With SevenNet-0 (machine-learned potential), we obtain for orthorhombic Ti₂SnO₆ in C222 a formation enthalpy of -2.49 eV atom⁻¹. Calculations on AgSnTeSe in R3m with DFT-PBE yield a formation enthalpy of -0.22 eV atom⁻¹. Calculations on trigonal Mg₃SSeTe in P3m1 with DFT-PBE yield a formation enthalpy of -1.16 eV atom⁻¹. Calculations on cubic La₂FeAlO₆ in Fm3̄m with DFT-PBEsol (remark: doubtful: the run may have ended in a false, metastable or unconverged electronic or spin state) yield a formation enthalpy of -2.89 eV atom⁻¹.